Computed values

BaLaPd2P2 (P-3m1), under 6 GPa
functional: HSE06
electronic DOS in a window of about ±0.2 eV centered on the Fermi energy: 0.207 states/eV per atom

Ti2Pt2NiCuAl2 (P-4m2), under 10 GPa
functional: MS-B86bl
electronic DOS in a window of about ±0.2 eV centered on the Fermi energy: 0.574 states/eV per atom

Sc2N (I41/amd)
functional: WC
electronic DOS in a window of about ±0.2 eV centered on the Fermi energy: 1.027 states/eV per atom

Pt4Ta3Nb (I4/mmm), at the lattice parameters of Pt4NbV3
functional: r²SCAN+D3(BJ)
electronic DOS in a window of about ±0.2 eV centered on the Fermi energy: 0.450 states/eV per atom

Sc3TiRh2 (P4mm)
functional: r²SCAN+SOC
electronic DOS in a window of about ±0.2 eV centered on the Fermi energy: 1.196 states/eV per atom

Mg4CuGa (I422), biaxially strained by -3% in the (100) plane
functional: r2SCAN
electronic DOS in a window of about ±0.2 eV centered on the Fermi energy: 0.344 states/eV per atom
avg. in-plane stress (+ = tension): -1.916 GPa

SrAg5Ga (I-4m2)
functional: PBEsol
electronic DOS in a window of about ±0.2 eV centered on the Fermi energy: 0.358 states/eV per atom
G_VRH: 20.58 GPa
polycrystalline Young's modulus (Hill): 56.85 GPa
elastic stiffness coefficient c11: 100.3 GPa
elastic stiffness coefficient c12: 78.55 GPa
elastic stiffness coefficient c13: 53.62 GPa

Ta4Mo (R-3m), +0.75% uniaxial strain along [11-20]
functional: r2SCAN
electronic DOS in a window of about ±0.2 eV centered on the Fermi energy: 1.010 states/eV per atom
E(ε) − E(0): 0.529 meV/atom
uniaxial stress σ (positive in tension): 1.367 GPa

RhCuAl4 (P3m1)
functional: r2SCAN
electronic DOS in a window of about ±0.2 eV centered on the Fermi energy: 0.379 states/eV per atom
direction-averaged ω_p: 6.713 eV
ω_p (basal plane): 6.688 eV
bare c-axis plasma frequency ω_p,c: 6.764 eV
orientationally averaged ρλ figure of merit: 10.01 10⁻¹⁶ Ω m²
ρλ figure of merit for basal-plane transport: 10.03 10⁻¹⁶ Ω m²

WMoRu4Rh2 (Amm2), on the lattice of WMoRu4Ag2
functional: HSE06
electronic DOS in a window of about ±0.2 eV centered on the Fermi energy: 0.480 states/eV per atom

BiInSb2Te6 (Imm2)
functional: HSE06
remark: doubtful
electronic DOS in a window of about ±0.2 eV centered on the Fermi energy: 0.395 states/eV per atom

MoN (R3m), at the lattice parameters of TiN
functional: HSE06
electronic DOS in a window of about ±0.2 eV centered on the Fermi energy: 0.322 states/eV per atom
⟨v_F⟩: 6.873 10⁵ m/s

Ta2Al (P63/mmc)
functional: rev-vdW-DF2
electronic DOS in a window of about ±0.2 eV centered on the Fermi energy: 0.654 states/eV per atom

TmBi2S4Br (P4/mmm)
functional: mBEEF
electronic DOS in a window of about ±0.2 eV centered on the Fermi energy: 0.754 states/eV per atom
spin polarization ratio near the Fermi energy: -82.49 %
largest local spin magnetic moment μ_spin: 1.701 μ_B

TiAgZnCd (P4mm)
functional: LDA
electronic DOS in a window of about ±0.2 eV centered on the Fermi energy: 0.714 states/eV per atom
⟨v_F⟩: 3.959 10⁵ m/s

VNb2CN2 (Amm2), on the lattice of TaNb2CN2
functional: r2SCAN
electronic DOS in a window of about ±0.2 eV centered on the Fermi energy: 0.564 states/eV per atom
direction-averaged ω_p: 3.362 eV
orientationally averaged ρλ figure of merit: 13.17 10⁻¹⁶ Ω m²

rocksalt GaTe, -3% uniaxial deformation along [111], cell otherwise fixed
functional: r2SCAN
electronic DOS in a window of about ±0.2 eV centered on the Fermi energy: 0.380 states/eV per atom
⟨v_F⟩: 11.72 10⁵ m/s
E(ε) − E(0): 5.697 meV/atom
uniaxial stress σ (positive in tension): -2.624 GPa

Au3AsTe4 (I-42m), biaxially strained by +0.75% in the (001) plane
functional: r2SCAN
electronic DOS in a window of about ±0.2 eV centered on the Fermi energy: 0.413 states/eV per atom
E(ε) − E(0): 0.427 meV/atom
avg. in-plane stress (+ = tension): 0.277 GPa

CaSc2Ir3 (P4/mmm)
functional: HSE06
electronic DOS in a window of about ±0.2 eV centered on the Fermi energy: 0.365 states/eV per atom

ZnZrTa (Cmme)
functional: TM
electronic DOS in a window of about ±0.2 eV centered on the Fermi energy: 0.921 states/eV per atom

CaMg2Pt3 (P4/mmm)
functional: HSE06
electronic DOS in a window of about ±0.2 eV centered on the Fermi energy: 0.245 states/eV per atom

TiTaNb2 (Pmmm), at the lattice parameters of TiTaW2
functional: HSE06
electronic DOS in a window of about ±0.2 eV centered on the Fermi energy: 1.210 states/eV per atom
⟨v_F⟩: 5.084 10⁵ m/s

MoTi3Si4 (Pmm2)
functional: vdW-DF3-opt2
electronic DOS in a window of about ±0.2 eV centered on the Fermi energy: 0.521 states/eV per atom

MgLu3O (Pmmm), at the lattice parameters of MgSc3O
functional: r²SCAN+D3(BJ)
electronic DOS in a window of about ±0.2 eV centered on the Fermi energy: 0.605 states/eV per atom